First-principles data

Crystal & Space group & System & Functional & Remark & Net spin moment of the cell [μB] & Largest spin moment on one atom [μB] \\
\hline
BaLa2S4 & I-42d & Sb on the S site (Sb(S)), substitution level 1/16 & LDA & doubtful & 0.048 & 0.012 \\
Cs2LiCrI6 & P-3m1 & Se on the I site (Se(I)), substitution level 1/18 & PBEsol & - & 8 & 3.023 \\
ZnVAlO4 & Imma & Mn on the vanadium site (Mn(V)), substitution level 1/4 & HSE06 & - & 10 & 3.528 \\
BaAgI3 & C2/m & neutral vacancy on the I sublattice (V(I)) (next to 2 Ag), 30-atom simulation cell & SOGGA & doubtful: the moment doesn't fit the electron count, so bands are partly filled on this k-mesh & 0.557 & 0.048 \\